Q: What does r²SCAN-D4//PBE0-D3(BJ) give for the gas-phase reaction AlHMe2 → AlMe2 + H (remark: not checked against measurements)?
A: The ΔH$_{diss}$(298 K) of the bond is 339.4 kJ mol⁻¹.

Task: estimate the rev-vdW-DF2 result for Ir(cyclo[CH2CH2CHCHCH2CHCHCH]) adsorbed on Al/Ir-terminated IrAl(110).
Answer: minimum adsorbate–surface Ir–Al distance 2.47 Å, d$_{min}$(Ir_ads-Ir_surf) 2.67 Å, d$_{max}$(Ir-C) within the adsorbate 2.29 Å and d$_{max}$(C-C) within the adsorbate 1.53 Å

Q: What does PBEsol + non-self-consistent spin-orbit coupling on rescaled r²SCAN geometries give for a freestanding (111) thin film (t = 0.84 nm) of Pt-Al compound PtAl (P2$_1$3, cubic) ([10-1] transport at 300 K, 12 atomic planes, top and bottom surfaces differ, upper one terminated by Pt and cut 0.87 Å above the nearest underlying Al plane) (remark: not checked against measurements)?
A: The conductance per unit width in the ballistic limit is 2.78 G₀/nm, the ballistic conductance per unit cross-sectional area is 0.255 ×10¹⁵ S/m², the conductance per unit cross section relative to bulk in the ballistic limit is 1.28 and the conductivity ratio σ/σ$_{bulk}$ assuming equal, constant relaxation times is 0.745.

Q: What does LAK + Landauer transport give for the Σ75 (7-51)[11-2] symmetric tilt grain boundary in fcc Ir (remark: the same calculation in r2SCAN missed its lab check)?
A: The RA product is 0.504 fΩ m², the mean electron reflection probability is 50.2 % and the conductance per area from the Landauer formula is 0.9955 ×10¹⁵ S/m².

Task: estimate the r2SCAN meta-GGA result for Hf$_{0.5}$Zr$_{0.5}$O$_2$:Ti (12.5 cat%) in the monoclinic P21/c phase (coherent with the (111) plane of the polar phase at 0% biaxial strain, in its own most stable orientation, one SQS supercell (Hf$_{14}$Zr$_{14}$Ti$_4$O$_{64}$)) (remark: not checked against measurements; the monoclinic phase is strongly distorted).
Answer: smallest of the three pseudocubic lattice parameters 5.054 Å, intermediate pseudocubic lattice parameter 5.153 Å and longest pseudocubic lattice constant 5.398 Å

Task: estimate the transition-state theory on r²SCAN+rVV10 result for the reaction H* + H* → H2(g) (recombinative desorption) at neighbouring atoms of two dimers in one row (Si-H and Si-H) on H-covered Si(001)-2×1, with one C atom in the nearest like top site that isn't bonded to the site (2.36 nm² cell) (remark: this method missed its lab check on barriers).
Answer: log10 k (k in s⁻¹) at 400 °C -3.3, log10 k (k in s⁻¹) at 600 °C 0.7, log10 k (k in s⁻¹) at 800 °C 3.2 and log10 k (k in s⁻¹) at 1000 °C 4.9

Task: estimate the r²SCAN+rVV10 in VASP result for H$_2$S adsorbate on a bare m-HfO$_2$(-111) slab (associative (non-dissociative) adsorption at 0.76 nm⁻²) (remark: not checked against measurements; at best metastable, as a reacted form is lower in r2SCAN+rVV10).
Answer: electronic adsorption energy ΔE$_{ads}$, exothermic negative -0.92 eV

Task: estimate the TASK result for O-vacancy defect near the interface of an amorphous SiO$_2$ film on amorphous InGaZnO$_4$ (site in the amorphous InGaZnO$_4$ film, 1.3 Å off interface 1, bonds to 1 gallium and 2 indium) (remark: one site in one model; not converged with the cell's size; a lower structure may be missing; the same calculation in HSE06 missed its lab check).
Answer: effective correlation energy U_eff at charge state +1 -1.06 eV

Q: What does r2SCAN meta-GGA give for an O atom (bonded to 4 Zn; 3.64 Å from the defect) at an O vacancy holding one H (charge +1; as H on metal; the missing O was bonded to 4 Zn; nearest metals Zn at 2.1 Å, Zn at 2.3 Å, Zn at 2.4 Å, Zn at 2.6 Å and Zn at 3.3 Å) in amorphous oxide with a metal composition of In:Ga:Zn = 1:1:4 (remark: such values missed their lab check; a learned potential made the glass; includes a lasting rearrangement of the glass)?
A: The ¹⁷O NMR quadrupolar coupling parameter C_Q is 1.14 MHz and the EFG asymmetry parameter η is 0.46.

Task: estimate the RPBE on rescaled rev-vdW-DF2 geometries result for substitutional I at the Mo site 3.1 Å below the Si-terminated (112) surface of tetragonal MoSi$_2$ (remark: the same calculation in rev-vdW-DF2 missed its lab check on pure metals; metastable, as a structure with a displaced host atom lies over 1 eV lower).
Answer: substitution energy ΔE$_{sub}$ (I source: HI gas minus 0.5 H$_2$, Mo sink: solid Mo) 7.17 eV

Q: What does RPBE on r²SCAN geometries give for Ag in solid solution in ditantalum nitride (P-31m, trigonal) (rich conditions defined by equilibrium with the elemental solids or by vacancy formation energies falling to zero, other intermetallic or compound phases disregarded) (remark: not checked against measurements)?
A: The Ta-rich equilibrium activation enthalpy of interstitial diffusion, with its most stable site as the zero of energy is 5.74 eV and the N-rich equilibrium activation enthalpy of interstitial diffusion, with its most stable site as the zero of energy is 6.92 eV.

Q: What does r²SCAN ΔSCF on r²SCAN+rVV10 geometries give for a C atom (in C2H6Al; bonded to 3 H and Al; one of 2 alike) of reacted AlMe3 (split into C2H6Al (on F) and CH3 (on Al)) on amorphous Al2O3 with 7.2 F per nm² (coverage 0.90 per nm²) (remark: not checked against measurements; one small patch, and a learned potential made the glass; the surface is metastable, as it has a lower form; other products may be lower)?
A: The C 1s binding energy shift relative to C bonded to 3 H and Al in gas-phase trimethylaluminum is 0.31 eV, the ΔBE_initial(C 1s) vs. C bonded to 3 H and Al in AlMe3(g) is 1.18 eV and the final-state (screening) part of the C 1s shift (relative to C bonded to 3 H and Al in gaseous AlMe3) is -0.87 eV.

Task: estimate the DFT (PBEsol) result for Hf-alloyed SrTiO$_3$ perovskite with 1 Hf on the Ti sublattice per 4 formula units ((111) epilayer, in-plane strain ε$_∥$ = +2%, space group P1, pseudocubic a ≤ b ≤ c) (remark: not checked against measurements; for one orientation of the dopants; the cell is polar, so this may be a frozen ferroelectric's response; omits the quantum motion that keeps real SrTiO3 non-polar; includes local shifts around the defects).
Answer: ionic polarization calculated from formal charges 16.6 μC cm⁻²

Task: estimate the transition-state theory on rev-vdW-DF2//r²SCAN+rVV10 result for MoO2Cl2 adsorbed on a full inhibitor layer of thiophene (bound by thiophene → C4H3S* + ½ H2; 3.9 per nm²) on bare TiN(100) (1.78 nm² cell, gas at 10 Pa) (remark: not checked against measurements; its electronic state is in doubt; with estimated vibrations).
Answer: log10 of the fractional coverage of physisorbed or chemisorbed intact molecules in equilibrium with the gas at 400 °C, not counting reactions -5.5

Task: estimate the r2SCAN meta-GGA result for an O atom (bonded to 1 Ga and 2 Zn; 2.51 Å from the defect) at an O vacancy (charge +2; the missing O was bonded to 1 In, 1 Ga and 1 Zn; nearest metals Ga at 1.8 Å, Zn at 1.8 Å, In at 2.2 Å, Zn at 2.8 Å and Zn at 3.3 Å) in InGaZnO$_4$ (amorphous, low density, 5.53 g/cm³) (remark: such values missed their lab check; a learned potential made the glass).
Answer: ¹⁷O NMR quadrupolar coupling parameter C_Q 5.49 MHz and EFG asymmetry parameter η 0.38

Q: What does r²SCAN + T-matrix and Boltzmann transport give for a nickel atom occupying a zinc lattice site (Ni$_{Zn}$) in wurtzite zinc oxide (P6$_3$mc, hexagonal) (charge state +1, 3 unpaired electrons, free-carrier scattering neglected, defect concentration 1 × 10²⁰ cm⁻³) (remark: this method missed its lab check on dopants that give free carriers; the defect's scattering is probably a little low; leaves out scattering by the defect's spin or reorientation; the longest shear waves are probably too slow)?
A: The defect contribution to the mean phonon scattering rate at 0.5 THz is 0.0078 ns⁻¹ and the defect contribution to the mean phonon scattering rate at 1 THz is 0.10 ns⁻¹.

Task: estimate the one-shot HSE06 on r²SCAN+rVV10 orbitals and geometries result for a free-standing (112) film of 8 cation layers cut from anatase (I41/amd) TiO2 (bare) (remark: this method missed its lab check; the k-mesh can miss a band edge).
Answer: depth of the bulk valence band maximum below the average of the two surface vacuum levels 8.87 eV

Task: estimate the HSE06 hybrid DFT result for Li7Pb2 (P-3m1) (r2SCAN structure).
Answer: v$_F$ (Fermi-surface average) 7.61 ×10⁵ m/s

Task: estimate the RPBE result for a vacancy of Ni in Ni (Fm-3m) (remark: this method missed its lab check).
Answer: triply degenerate eigenvalue of the elastic dipole tensor (> 0 for dilatation of the crystal) -4.3 eV

Q: What does r2SCAN meta-GGA give for rock salt Ga0.75Sc0.25N with compensating vacancies on 2.08% of the cation sites and compensating vacancies on 2.08% of the N sites (fully relaxed, single Ga$_{35}$Sc$_{12}$N$_{47}$ SQS)?
A: The cell parameter a is 4.307 Å.

Q: What does HSE06 on r²SCAN geometries give for an In atom (bonded to 5 O; to 6 O without the defect; 2.27 Å from the defect) at an O vacancy holding one H (charge +1; as H on metal; the missing O was bonded to 4 In; nearest metals In at 1.9 Å, In at 2.3 Å, In at 2.3 Å, In at 2.4 Å and In at 3.8 Å) in amorphous In-Ga-Zn oxide (In:Ga:Zn = 5:1:6) (remark: such values missed their lab check, which had only other elements; a learned potential made the glass)?
A: The ¹¹⁵In quadrupole coupling C_Q (eQV_zz/h) is 192 MHz.

Q: What does rev-vdW-DF2 give for the reaction N2H4* → NH2NH* + H* on Rh(111) precovered with 3.0 CH2CHCH2 per nm² (1.01 nm² cell) (remark: this method missed its lab check on clean surfaces' barriers; any barrier to entering the layer is left out)?
A: The E$_{TS}$ − E(gas-phase reactant) is -0.36 eV.

Task: estimate the r2SCAN meta-GGA result for D022 TaPd$_3$ (I4/mmm, tetragonal) (remark: not checked against measurements).
Answer: ρ₀λ product along a (constant mean free path approximation) 13.9 ×10⁻¹⁶ Ω m², c-axis ρ₀λ figure of merit in the constant-mean-free-path approximation 17.9 ×10⁻¹⁶ Ω m² and product of bulk resistivity and electron mean free path, averaged over current directions, with constant mean free path 15.0 ×10⁻¹⁶ Ω m²

Task: estimate the HSE06 hybrid DFT result for a magnesium atom occupying a zirconium lattice site (Mg$_{Zr}$) in ordered Hf$_{0.5}$Zr$_{0.5}$O$_2$ (P-1, triclinic) (ordered phase of the alloy) (remark: a charge may not be stable).
Answer: most positive stable charge 2 e

Q: What does PBE0-D3(BJ)//ωB97X-D3(BJ) give for the gas-phase ion-pair formation e⁻ + SnH2(NCMe) → SnH2⁻ + MeCN⁺ + e⁻ (NCMe: acetonitrile) (remark: not checked against measurements)?
A: The thermodynamic threshold energy at 0 K is 11.19 eV.

Q: What does ωB97M-V//ωB97X-D3(BJ) give for gaseous RhCp(NCMe) (name: (acetonitrile)(cyclopentadienyl)rhodium) (remark: spin-contaminated)?
A: The RMS radius of the excess-electron orbital in the relaxed anion is 2.3 Å.

Task: estimate the r²SCAN on HSE06 geometries result for the oxygen-carbon pair (O$_{i}$–C$_{Si}$) in α-quartz silica (charge +1, spin 1/2, about C1 symmetry, nucleus: Si with 4 O at 1.59 to 1.71 Å, 2.44 Å from the atom with the most spin).
Answer: site spin magnetisation (Voronoi-cell integration) 0.004 electrons

Q: What does scalar-relativistic r²SCAN give for an isolated system of one neutral hydrogen atom and one neutral hafnium atom (lowest state found, φ defined by V(r) = (Z_1Z_2e²/4πε_0r)φ(r)) (remark: not checked against measurements)?
A: The interatomic screening function at 0.07 Å separation is 0.534, the interatomic screening function at 0.1 Å separation is 0.435, the interatomic screening function at 0.125 Å separation is 0.374, the interatomic screening function at 0.15 Å separation is 0.323, the interatomic screening function at 0.2 Å separation is 0.241 and the interatomic screening function at 0.25 Å separation is 0.182.

Task: estimate the r²SCAN+rVV10 result for the etch step (*Si)SiHCl2 + H(g) → *Si• + SiH2Cl2(g) (H• breaking the last Si-Si back bond) on (111) surface of silicon with one H atop every top-layer Si atom (1.15 nm² supercell) (remark: not checked against measurements).
Answer: reaction energy from the separated reactants to the separated products -0.94 eV, reaction energy from the separated reactants to the adsorbed products, before desorption -1.21 eV and energy to desorb the gaseous product 0.27 eV

Task: estimate the LAK on r²SCAN geometries result for an O atom (bonded to 2 In and 2 Zn; to 2 In and 3 Zn without the defect; 2.45 Å from the defect) at interstitial H (charge -1; as H on metal; nearest metals Zn at 1.7 Å, In at 1.8 Å, Zn at 2.5 Å, In at 2.8 Å and Zn at 3.3 Å) in amorphous In-Zn mixed oxide with a molar In-to-Zn ratio of 1:1 (remark: such values missed their lab check; a learned potential made the glass; usually not the lowest form at this charge).
Answer: ¹⁷O NMR quadrupolar coupling parameter C_Q -3.30 MHz

Q: What does ωB97M-V//ωB97X-D3(BJ) give for the gas-phase dissociation GeMe3(NSi2H6) → GeMe2(NSi2H6) + CH3 (remark: not checked against measurements)?
A: The dissociation energy at 0 K is 3.42 eV.

Task: estimate the ωB97M(2) with measured sublimation enthalpies and rev-vdW-DF2's formation energy of the solid result for the reaction Ti(C6H6)2(g) + 3 SiH3Cl(g) → TiSi2(s) + 2 C6H6(g) + SiHCl3(g) + 4 H2(g) (remark: the same calculation in ωB97M-V missed its lab check).
Answer: ΔH(298 K) of reaction -2.24 eV